Calculations on WRuO4 (Cmmm) with GGA-PBEsol yield an a-axis length of 6.771 Å, a length of lattice vector b of 6.850 Å, a unit cell dimension c of 2.779 Å, a density of 8.991 g/cm^3, a ⟨dNN⟩ of 1.959 Å and a closest atom–atom distance of 1.928 Å. Calculations on Ti substituting for Hf in HfTa2C3 (P-3m1) (1 in 4) with GGA-PBE yield a density of electronic states g(E) within roughly 0.4 eV on either side of the Fermi level of 0.301 states/eV per atom. With GGA-PBE, we obtain for BaSrNF (R3m) an average electron effective mass of 0.33 mₑ. With PET-MAD-S 1.6 (machine-learned potential), we obtain for a neutral Si interstitial in HfZr3Si4S4 (I4mm) (24-atom cell, from the pure elements) a defect formation energy of 4.39 eV. With r²SCAN, we obtain for a (100) slab of NbNi₃ (Pmmn) (8.4 Å thick film) a density of electronic states g(E) within roughly 0.2 eV on either side of the Fermi level of 0.716 states/eV per atom. With GGA-PBEsol, we obtain for Pb substituting for Ga (site 3 of 4) in Li2Ga2AlGe (P1) (1 in 8) an a-axis length of 4.258 Å, a length of lattice vector b of 7.457 Å, a unit cell dimension c of 8.067 Å, a doped-site bond distance d_avg, averaged over the 7 nearest neighbours of 2.862 Å and a change in average atomic volume of 3.619 %. Calculations on a (112̄0) slab of Mg₄SeTe₃ (P3m1) (11.3 Å thick film) with DFT-LDA yield a conduction band minimum below the vacuum level of 3.82 eV. With SevenNet-l3i5 (machine-learned potential), we obtain for a neutral interstitial fluorine atom in germanium (32-atom cell, chemical potentials of the pure elements) a defect formation energy of -2.23 eV. Calculations on a (010) slab of PtPdSe₄ (P2₁/c) (8.9 Å thick film) with GGA-PBE yield a theoretical band gap of 0.30 eV. With GGA-PBEsol, we obtain for Zr₂GeSiO₈ (Pm) a total (electronic + ionic) dielectric constant of 23.5. With GGA-PBE, we obtain for the (11-20) surface of In2PBi (R3m) (6.6 Å film) a theoretical lowest direct bandgap of 0.534 eV. Calculations on the (010) surface of Ge5STe4 (Cm) (4.1 Å film) with r²SCAN yield an ionization potential (IP) of 4.65 eV. Calculations on the (100) surface of KCu3S2 (C2/m) (6.6 Å film) with LAK yield a work function of 3.18 eV. With r²SCAN, we obtain for a (100) surface slab of indium antimonide (thickness: approx. 12 Å) a density of electronic states g(E) within roughly 0.2 eV on either side of the Fermi level of 0.319 states/eV per atom. With GGA-PBEsol, we obtain for a neutral V-on-Si antisite (next to 1 Co and 3 Ni) in V2CoNiSi2 (R3m) (24-atom cell) an average outward displacement of the defect's nearest neighbors of 0.083 Å and a largest host-atom relaxation distance of 0.113 Å. With GGA-PBE, we obtain for a (112̄0) slab of NiAs-type platinum monobismuthide (6.5 Å thick film) (remark: doubtful: it includes the strain energy of another functional's geometry) a γ_surf of 0.73 J/m2. Calculations on MgZnSiGeO₆ (R3) with GGA-PBE yield a total (electronic + ionic) dielectric constant of 13.7. With HSE06+D3(BJ)-ATM, we obtain for Sc₂AlIn₃N₆ (Cm) (remark: doubtful: it includes the strain energy of another functional's geometry) an alloy formation enthalpy from the R3m parent compounds ScInN₂ and AlInN₂ of -1.289 meV per atom. Calculations on HfZrSe₆ (Pm) with PBE+D3(BJ) yield an a-axis length of 5.337 Å, a length of lattice vector b of 3.711 Å, a unit cell dimension c of 9.330 Å, a density of 6.739 g/cm^3, a ⟨dNN⟩ of 2.559 Å and an interaxial angle β in the conventional cell of 97.44 °. With GGA-PBE, we obtain for a neutral tungsten vacancy in W₂Mo (P3̄m1) (27-atom supercell) an average outward displacement of the defect's nearest neighbors of -0.012 Å and a largest host-atom relaxation distance of 0.034 Å. With GGA-PBE, we obtain for a (110) slab of thortveitite-type magnesium pyroarsenate (15.5 Å thick film) an ionization potential (IP) of 7.59 eV. When SiO2 (amorphous) is measured, the ionisation energy is 9.4 eV. Calculations on a (110) slab of silica (I4̄) (6.3 Å thick film) with GGA-PBE yield an ionization potential (IP) of 8.13 eV. Calculations on the (11-20) surface of GaAlAsSb (R3m) (4.2 Å film) with r²SCAN yield a theoretical band gap of 1.75 eV. Calculations on Pb6Te2SSe3 (Cm) with r²SCAN yield a density of 7.596 g/cm^3, a ⟨dNN⟩ of 2.941 Å, an a-axis length of 17.45 Å, a length of lattice vector b of 4.340 Å, a unit cell dimension c of 11.00 Å and an interaxial angle β in the conventional cell of 111.9 °.